## Mg8 Ni1 Pt2 (space group C2/m)
DFT (r2SCAN) results
unscreened plasma energy of free electrons: 5.62 eV
least unscreened plasma energy over polarisations: 4.93 eV
lowest plasmon: 12.49 eV
plasmonic quality −ε1/ε2 at 633 nm: 0.81
sunlight absorbed by an opaque piece: 26 %
daylight through a 10 nm film: 26 %

## Co2 Cu1 Pd1 Pt4 (space group P4mm)
DFT (r2SCAN) results
field gradient Vzz (Pd): -0.54 ×10²¹ V/m²
field gradient's asymmetry (Pd): 0.00
quadrupole coupling size (Pd): 8.66 MHz
highest NQR line (Pd): 2.60 MHz
field gradient Vzz (Cu): -0.41 ×10²¹ V/m²
field gradient's asymmetry (Cu): 0.00

## Y4Fe3IrSi4 (space group P-4m2)
DFT (r2SCAN) results
resistivity times mean free path along worst axis: 47.4 ×10⁻¹⁶ Ω m²
spin polarisation of current: 29 %

## Ag1 Mg3 Zn1 (space group Cmcm)
DFT (r2SCAN) results
remark: metallic, and in good metals electrons carry most of the heat
bulk over shear modulus: 2.29
longitudinal sound speed: 4.47 km/s
transverse sound speed: 2.35 km/s
mean sound speed: 2.63 km/s
Debye temperature: 295 K
minimum lattice thermal conductivity: 0.72 W/(m K)

## Nb1 O4 V1 (space group P2/c)
hybrid DFT (HSE06) results
sizes of the largest moments within atomic spheres (V): 1.52 μB

## Ba2 Hg1 O3 (space group R-3m)
DFT (r2SCAN) results
mean electron mass: 1.30 m_e

## Ca1 Cr6 Ge6 (space group Amm2)
DFT (r2SCAN) results
nearest neighbours (Ge–Ge): 2.53 Å
nearest neighbours (Cr–Ge): 2.56 Å
nearest neighbours (Cr–Cr): 2.58 Å
nearest neighbours (Ca–Ge): 2.87 Å

## Sr2CoCmO6 (space group P-1)
r2SCAN+U shifted to the HSE06 gap results
calculated onset above band gap: 0.14 eV
onset of direct absorption at 10 per μm: 1.56 eV
direct absorption at 589 nm: 33 per μm
efficiency of an ideal solar cell 0.5 μm thick by direct absorption: 29.1 %

## F9 K3 Sn1 Zn2 (space group P-3m1)
r2SCAN shifted to the HSE06 gap results
refractive index at long wavelengths: 1.59
electronic permittivity: 2.53
refractive index at 589 nm: 1.62
birefringence at long wavelengths: 0.001
birefringence at 589 nm: 0.007
Abbe number: 26

## Cs2VPoSe2 (space group C2/m)
r2SCAN+rVV10 shifted to the HSE06 gap results
refractive index at long wavelengths: 2.27
electronic permittivity: 5.15
refractive index at 589 nm: 2.58
birefringence at long wavelengths: 0.429
birefringence at 589 nm: 0.796
onset of direct absorption at 1 per μm: 1.98 eV

## Bi1 Cu1 O8 P2 (space group P2_1/m)
r2SCAN+U results
states at Fermi level with spin-orbit coupling: 0.16 per eV per atom

## Au4 Fe1 (space group I4/m)
DFT (r2SCAN) results
calculated band gap with spin-orbit coupling: 0.00 eV

## Ce1 O8 P2 Yb1 (space group C2)
r2SCAN+U results
site moments (Ce): 0.79 μB
site moments (Yb): -0.79 μB

## Ca2 Cu1 (space group Pnma)
r2SCAN+rVV10 results
field gradient Vzz (Cu): 3.08 ×10²¹ V/m²
field gradient's asymmetry (Cu): 0.57
quadrupole coupling size (Cu): 16.4 MHz
highest NQR line (Cu): 8.63 MHz

## Li1 Pu2 Rb3 S6 (space group C2/m)
r2SCAN+rVV10 results
electron density of states mass: 11 m_e
effective density of conduction states at 300 K: 8.9e+20 per cm³
distance to the next conduction band of its spin: 0.03 eV
distance to the conduction bottom of the other spin: 1.30 eV
hole mass: 2.0 m_e
hole density of states mass: 1.8 m_e

## As4 Rh6 Sc1 (space group P-6m2)
DFT (r2SCAN) results
bulk modulus: 198 GPa

## BiSnO2F (space group P21/m)
r2SCAN + spin-orbit coupling results
valence spin splitting: 0.00 meV
valence spin splitting coefficient α: 0.00 eV Å
conduction spin splitting: 0.00 meV
conduction spin splitting coefficient α: 0.00 eV Å

## Ge2 La1 Mg1 Ni2 (space group P-3m1)
DFT (r2SCAN) results
field gradient Vzz (La): -2.27 ×10²¹ V/m²
field gradient's asymmetry (La): 0.00
quadrupole coupling size (La): 11.3 MHz
highest NQR line (La): 2.42 MHz
field gradient Vzz (Mg): 1.05 ×10²¹ V/m²
field gradient's asymmetry (Mg): 0.00

## TiTa4Nb4 (space group I4/mmm)
DFT (r2SCAN) results
bulk modulus: 176 GPa

## Ba4GeSI2 (space group P2/m)
r2SCAN+rVV10 results
sunlight absorbed by an opaque piece: 77 %
daylight through a 10 nm film: 65 %
width of hyperbolic range: 0.00 eV
mean interband ε2 from 800 to 2500 nm: 3.8

## Ba1 F11 Ti2 (space group Ima2)
r2SCAN shifted to the HSE06 gap results
refractive index at 589 nm (along a): 1.52
refractive index at 589 nm (along b): 1.50
refractive index at 589 nm (along c): 1.61

## Ca1 Hf4 N6 (space group Cmcm)
DFT (r2SCAN) results
electron density of states mass: 0.75 m_e
effective density of conduction states at 300 K: 1.6e+19 per cm³
distance to the next conduction band: 0.00 eV
hole mass: 1.4 m_e
hole density of states mass: 2.8 m_e
effective density of valence states at 300 K: 1.2e+20 per cm³

## Zn1 Zr2 (space group Cmcm)
DFT (r2SCAN) results
field gradient Vzz (Zn): -3.00 ×10²¹ V/m²
field gradient's asymmetry (Zn): 0.48
quadrupole coupling size (Zn): 8.86 MHz
highest NQR line (Zn): 2.55 MHz

## Bi3 Mg1 O8 Zn2 (space group P-1)
DFT (r2SCAN) results
bulk modulus: 77 GPa